Computed values

crystal & symmetry & method & result \\
\hline
Rb₂SrPuO₄ & P2/m & r2SCAN & electron density-of-states effective mass 5.3 m₀; electron effective density of states (Nc) at 300 K 3e+20 cm⁻³; energy separation to the next conduction band of the same spin 0.04 eV; hole effective mass mh* 17 m₀; valence-band density-of-states effective mass 12 m₀; effective density of states in the valence band at 300 K 1e+21 cm⁻³ \\
Rb₂Tm₂ZrS₆ & C2/m & r2SCAN+rVV10 & electron density-of-states effective mass 1.3 m₀; electron effective density of states (Nc) at 300 K 3.7e+19 cm⁻³; energy distance from the lowest conduction band to the next 0.33 eV; hole effective mass mh* 0.81 m₀; valence-band density-of-states effective mass 1.9 m₀; effective density of states in the valence band at 300 K 6.7e+19 cm⁻³ \\
K2Ca3Cl8 & C2/m & r2SCAN+rVV10 & electron density-of-states effective mass 0.54 m₀; electron effective density of states (Nc) at 300 K 1e+19 cm⁻³; energy distance from the lowest conduction band to the next 0.38 eV; hole effective mass mh* 8.6 m₀; valence-band density-of-states effective mass 10 m₀; effective density of states in the valence band at 300 K 8e+20 cm⁻³ \\
InClF₂ & P4₂/mnm & r2SCAN & electron density-of-states effective mass 0.45 m₀; electron effective density of states (Nc) at 300 K 7.5e+18 cm⁻³; energy distance from the lowest conduction band to the next 1.16 eV; hole effective mass mh* 2.4 m₀; valence-band density-of-states effective mass 6.9 m₀; effective density of states in the valence band at 300 K 4.6e+20 cm⁻³ \\
CdNiGa₄O₈ & R3m & r2SCAN+U & electron density-of-states effective mass 0.25 m₀; electron effective density of states (Nc) at 300 K 3.2e+18 cm⁻³; energy separation to the next conduction band of the same spin 2.31 eV; hole effective mass mh* 8.3 m₀; valence-band density-of-states effective mass 18 m₀; effective density of states in the valence band at 300 K 1.9e+21 cm⁻³ \\
Rb₂SnAsH & P2₁/m & r2SCAN+rVV10 & electron density-of-states effective mass 0.50 m₀; electron effective density of states (Nc) at 300 K 8.8e+18 cm⁻³; energy distance from the lowest conduction band to the next 0.30 eV; hole effective mass mh* 0.64 m₀; valence-band density-of-states effective mass 0.83 m₀; effective density of states in the valence band at 300 K 1.9e+19 cm⁻³ \\
BaYFe₂O₅ & Pmma & r2SCAN+U & electron density-of-states effective mass 1.3 m₀; electron effective density of states (Nc) at 300 K 3.7e+19 cm⁻³; energy separation to the next conduction band of the same spin 0.27 eV; hole effective mass mh* 8.9 m₀; valence-band density-of-states effective mass 13 m₀; effective density of states in the valence band at 300 K 1.2e+21 cm⁻³ \\
C₁₂H₁₀Br₂Se₂ & P2₁ & r2SCAN+rVV10 & electron density-of-states effective mass 2.1 m₀; electron effective density of states (Nc) at 300 K 7.9e+19 cm⁻³; energy distance from the lowest conduction band to the next 0.04 eV; hole effective mass mh* 2.3 m₀; valence-band density-of-states effective mass 5.5 m₀; effective density of states in the valence band at 300 K 3.2e+20 cm⁻³ \\